First-principles data

| formula | symmetry | system | theory | remark | result | experiment |
|---|---|---|---|---|---|---|
| Na3Ta2NbO9 | #164 | - | GGA-PBE | - | volume 13 Å³ per atom | - |
| TiP | P63/mmc | neutral P vacancy (site 2 of 2), 32-atom cell | GGA-PBEsol | - | mean outward shift of the defect site's first shell of neighbours 0.026 Å; largest shift of a host atom 0.046 Å | - |
| m-hafnium(IV) oxide | - | (010) surface plane, 7.7 Å film | GGA-PBEsol | - | electron affinity 1.8 eV | HfO2 (phase not stated): electron affinity = 2.5 eV |
| ordered W0.5Mo0.5N | #156 | (11-20) surface plane, 8.7 Å film | GGA-PBE | - | work function 4.0 eV | - |
| ordered In0.125Ga0.375Al0.5 | #6 | - | PET-OMat-S (machine-learned potential) | doubtful: the cell and its end members may not have kept one structure | energy of mixing from GaAl and InAl in the Pm structure 19.2 meV/atom | - |
| CdGeBr6 | - | sheet | GGA-PBEsol | doubtful | hole mass (harmonic mean over directions) 1.523 m_e | - |
| CsCl | Pm-3m | (110) surface, 16.8 Å film | GGA-PBE | - | electron affinity 0.9 eV | - |
| CsCl-type GaCo | - | (110) surface plane, 12.2 Å film | LDA (VWN) | doubtful: it includes the strain energy of another functional's geometry | surface energy 1.9 J/m² | - |
| wurtzite ZnSe | P63mc | - | GGA-PBE | doubtful: it includes the strain energy of another functional's geometry | formation energy -0.7 eV per atom | ZnSe (F-43m): formation enthalpy = -163 kJ/mol (298 K) |
| TiNbCN | #156 | - | GGA-PBE | - | density of states within about 0.2 eV of the Fermi level 0.733 states/eV per atom; mean Fermi velocity 2.464 10⁵ m/s | - |
| L10 NiCu | #123 | (101) surface plane, 6.0 Å film | GGA-PBE | doubtful: it includes the strain energy of another functional's geometry | surface energy 1.9 J/m² | - |
| Ge2BiSbTe5 | #8 | (010) surface plane, 12.1 Å film | r²SCAN | - | surface energy 0.1 J/m² | - |
| TiTaSi4 | #22 | (110) surface plane, 4.1 Å film | GGA-PBEsol | - | work function 4.2 eV | - |
| Li2GaPTe | #123 | (110) surface plane, 5.0 Å film | GGA-PBEsol | doubtful | density of states within about 0.2 eV of the Fermi level 0.540 states/eV per atom | - |
| Mg3Sn | #194 | (0001) surface plane, 10.4 Å film | PET-OMat-S (machine-learned potential) | - | surface energy 0.5 J/m² | - |
| γ-gallium monoselenide | - | isolated sheet, 3 layers | r2SCAN+D3(BJ) | - | mean distance to the nearest neighbour 2.444 Å; height between the outermost atoms 20.84 Å; mean spacing of the layers 8.044 Å | - |